Calculated properties

formula & space group & system & functional & remark & result \\
\hline
orthorhombic barium silicide BaSi$_{2}$ & Cmmm & - & DFT (LDA) & - & density of states within about 0.4 eV of the Fermi energy 0.535 states/eV per atom \\
trigonal tin mercury sulfide SnHgS$_{2}$ & P$\bar{3}$m1 & (10$\bar{1}$0) facet, 12.6 Å slab & HSEsol & - & theoretical E$_{g}$^dir 1.034 eV \\
Rb4K2Fe2O5 & Cm & Sr substituting for K, 1 in 4 & DFT-r2SCAN & doubtful: it includes the strain energy of another functional's geometry & ΔE$_{sub}$ -0.20 eV \\
orthorhombic lanthanum tin selenide La$_{2}$SnSe$_{5}$ & Pbam & (100) facet, 4.0 Å slab & r2SCAN+SOC & doubtful: it includes the strain energy of another functional's geometry & surface energy 0.45 J/m² \\
monoclinic barium copper silicide Ba$_{3}$Cu$_{2}$Si$_{4}$ & C2/m & - & PET-OMat-S (machine-learned potential) & - & G$_{H}$ 31.02 GPa; VRH Young's modulus 77.07 GPa; Poisson's ratio from the Hill-averaged bulk and shear moduli 0.242; speed of sound (longitudinal, polycrystalline) 4.394 km/s; isotropic aggregate V$_{S}$ 2.563 km/s; elastic-constant Debye temperature T$_{D}$ 287.7 K \\
orthorhombic thallium tantalum selenide TlTaSe$_{3}$ & Pnma & (010) facet, 3.6 Å slab & HSE12 & - & theoretical E$_{g}$ 2.02 eV \\
trigonal MgZn$_{3}$S$_{2}$Se$_{2}$ & P3m1 & Ga atom occupying a Zn lattice site (site 4 of 6), 1 out of 18 & DFT-r2SCAN & - & theoretical largest E$_{g}$ near the Fermi energy 1.729 eV; theoretical energy gap between occupied and unoccupied states 0.000 eV \\
hexagonal Sc$_{3}$RuGa$_{2}$Zn$_{3}$ intermetallic & P$\bar{6}$2m & - & DFT (LDA) & - & density of states within about 0.4 eV of the Fermi energy 0.799 states/eV per atom \\
hexagonal barium palladium oxide BaPdO$_{3}$ & P6$_{3}$mc & - & DFT (LDA) & - & electron band mass 1.35 m_0 \\
arsenopyrite-type RhSb$_{2}$ & - & (001) facet, 12.0 Å slab & DFT-HSE06 & doubtful: it includes the strain energy of another functional's geometry & surface energy 1.00 J/m² \\
rhombohedral chromium aluminum fluoride CrAlF$_{6}$ & R$\bar{3}$ & (11$\bar{2}$0) facet, 7.4 Å slab & DFT (LDA) & - & magnetic moment 0.38 μB/atom \\
cubic barium tungsten oxide BaW$_{4}$O$_{12}$ & Im$\bar{3}$m & neutral interstitial O, 34 atoms per supercell & r2SCAN+SOC & - & density of states within about 0.4 eV of the Fermi energy 0.362 states/eV per atom \\